Computed values

Q: What does HSE06 give for a neutral Mg vacancy (V_Mg) (10-fold site) in Mg9LaSc2 in C2/m, No. 12 (36 atoms per supercell)?
A: The near-Fermi-level density of states (DOS, window half-width ≈ 0.4 eV) is 0.694 states/eV per atom.

Q: What does r2SCAN give for the (100) Ca2CrN3 surface in P-1, No. 2 (14.1 Å thick)?
A: The E_vac − E_VBM is 2.53 eV.

Q: What does r²SCAN+SOC give for the (001) arsenopyrite-type rhodium diantimonide surface (6.0 Å thick) (remark: doubtful: it includes the strain energy of another functional's geometry)?
A: The γ_surf is 0.72 J/m2.

Task: estimate the HISS result for Br substituting for Cl in SrH12O6Cl2 in P321 (1 in 4).
Answer: calculated widest band gap in the vicinity of the Fermi level 6.674 eV and calculated HOMO-LUMO gap 6.674 eV

Task: estimate the HSE06 result for a neutral Te vacancy (V_Te) (site 5 of 5) in Cd2Zn4SeTe5 in P1, No. 1 (24 atoms per supercell).
Answer: calculated widest band gap in the vicinity of the Fermi level 1.734 eV and calculated HOMO-LUMO gap 1.734 eV

Q: What does SevenNet-l3i5 (machine-learned potential) give for Co2Al5 in P63/mmc?
A: The enthalpy of formation is -0.49 eV/atom.
In the lab, Co2Al5 (P63/mmc) shows a formation enthalpy of -70 kcal/mol, or -0.434 eV/atom (hexagonal).

Task: estimate the SOGGA result for Cu3SbTe4 in I-42m, No. 121.
Answer: near-Fermi-level density of states (DOS, window half-width ≈ 0.2 eV) 0.357 states/eV per atom

Q: What does HSE06 give for Li4RuH6 in R-3c, No. 167?
A: The length of lattice vector a is 8.082 angstrom and the lattice constant c is 9.879 angstrom.

Task: estimate the TASK result for a sheet of CoSeBr in Pmmn (1 layer).
Answer: work function 6.04 eV

Task: estimate the PBEsol result for PdAu8 in I4/mmm, No. 139.
Answer: atomic volume 16.7 Å³/atom

Q: What does HISS+SOC give for LaScO3 (lanthanum scandium oxide) in P21/m, No. 11 (remark: doubtful)?
A: The direction-averaged hole mass mh (harmonic mean) is 2.611 m_0.

Task: estimate the PBEsol result for a neutral Br vacancy (V_Br) (next to 2 K, 3 Rb and 1 Tl) in Rb2KTlBr4 in P2/m, No. 10 (relative to the pure elements, supercell of 32 atoms).
Answer: energy of formation 3.88 eV